First-principles data

- GdRbO2 [R-3m], (11-20)-oriented surface, 7.0 Å film: HSE06 hybrid DFT largest spin moment on one atom 6.905 μB
- CaPb4TeSe4 [I4/m]: SG4 (remark: doubtful: it includes the strain energy of another functional's geometry) energy of mixing from CaPb4Te5 and CaPb4Se5 in the I4/m structure 15.61 meV/atom
- Ca2HfO4 [Pbam]: HSE06 hybrid DFT computed band gap 5.50 eV
- Ga2Al4N3P3 [Cm], neutral Ga vacancy (3-fold site), 24-atom cell: r2SCAN meta-GGA largest shift of a host atom 0.358 Å
- PdAuIn2 [P-3m1], (10-10) surface, 14.5 Å film: r2SCAN meta-GGA work function 3.98 eV
- Lu2O3 [R-3c], (0001)-oriented surface, 7.4 Å film: r2SCAN meta-GGA surface energy 1.74 J/m2
- PbCuY, (10-10) film, about 8 Å thick, with Ni for the outermost Cu: HSE06 hybrid DFT computed band gap 0.00 eV
- In2Ga6As5Sb3 [P3m1], Ge substituting for Sb (next to 1 Ga and 3 In), 1 in 9: HSE06 hybrid DFT computed gap between filled and empty levels 0.000 eV